First-principles data

Compound  Space group  System  Theory  Remark  Result
SrSbAsO6  P312  -  DFT (PBEsol)  -  K0 107 GPa
AlCr3Hf2  R-3m  Zn on the Al site (Zn_Al), 1 in 4  r2SCAN meta-GGA  -  average DOS within approximately ±0.4 eV of the Fermi level 1.039 states/eV per atom
Ni2TbGe2  I4/mmm  -  r2SCAN meta-GGA  -  net spin moment 1.25 Bohr magnetons per atom
Ag3CuSc2  P4mm  -  r2SCAN meta-GGA  -  lattice constant a 3.469 angstrom; c 8.802 angstrom; calculated density 7.479 g cm⁻³; mean nearest-neighbour (NN) spacing 2.825 angstrom; avg. distance from Cu to its 10 NNs 2.827 angstrom
Ir  -  (311) slab, 3.5 Å film  r2SCAN meta-GGA  -  surface energy σ 3.00 J/m²
NbW4  C2/m  (110) surface, 8.5 Å film  HSE06 hybrid DFT  -  calculated band-gap energy 0.00 eV
ZnCd3S3Te  P3m1  (11-20) slab, 10.3 Å film  HISS  -  ionization potential (IP) 6.07 eV
In2B3N5  Cm  -  HSE06 hybrid DFT  -  calculated max. energy gap near EF 1.337 eV; calculated electronic gap between occupied and empty levels 1.337 eV
Cu2Ce2Mg  P4/mbm  (100) slab, 7.7 Å film  DFT (PBEsol)  -  mean nearest-neighbour (NN) spacing 2.728 angstrom; film thickness (nucleus to nucleus) 6.349 angstrom; smallest interatomic separation 2.593 angstrom
InNb3  P4/mmm  (110) slab, 4.8 Å film  DFT (PBEsol)  -  average DOS within approximately ±0.2 eV of the Fermi level 1.322 states/eV per atom
AlHf2B6  P6/mmm  (10-10) slab, 18.5 Å film  r2SCAN meta-GGA  -  work function Φ 4.33 eV
CuPtSc  I4mm  (100) slab, 5.0 Å film  HSE06 hybrid DFT  doubtful  average DOS within approximately ±0.2 eV of the Fermi level 0.501 states/eV per atom
CuNiLaCa  Amm2  (010) slab, 7.9 Å film  HSEsol  -  average DOS within approximately ±0.2 eV of the Fermi level 0.719 states/eV per atom
Al2GaP3  Cmc21  -  HSE06 hybrid DFT  -  calculated band-gap energy 2.47 eV
BiCu4Mg  F-43m  -  r²SCAN+rVV10  doubtful  average DOS within approximately ±0.4 eV of the Fermi level 0.325 states/eV per atom
ZrNb2CN2  P-3m1  Ta substituting for Zr, 1 in 4  DFT (PBEsol)  -  ΔE_sub 1.77 eV
SnPb7S6Se2  P-1  Cu on the Pb site (Cu_Pb) (next to 5 S and 1 Se), 1 in 14  SevenNet-0 (machine-learned potential)  -  ΔE_sub 0.89 eV
Ni2PtCo2  I4/mmm  (110) slab, 7.3 Å film  r²SCAN+rVV10  doubtful: it includes the strain energy of another functional's geometry  surface energy σ 2.60 J/m²
InLiK2As2  Cmce  -  LAK  doubtful: it includes the strain energy of another functional's geometry  ΔEf -0.68 eV per atom
ZnHf5  Cmmm  -  EV93  -  calculated band-gap energy 0.00 eV
Pd8Mo  I4/mmm  -  DFT (PBEsol)  -  K0 218 GPa
In5N2P3  Cm  (010) slab, 5.8 Å film  r²SCAN+D4  -  electron affinity 4.34 eV
Ga4Au3PdCa2  C222  -  SOGGA  -  average DOS within approximately ±0.4 eV of the Fermi level 0.412 states/eV per atom
Pd3IrSc2Si4  P-4m2  neutral Si on the Pd site (Si_Pd) (5-fold site), 40-atom cell  r²SCAN+SOC  -  average DOS within approximately ±0.4 eV of the Fermi level 0.376 states/eV per atom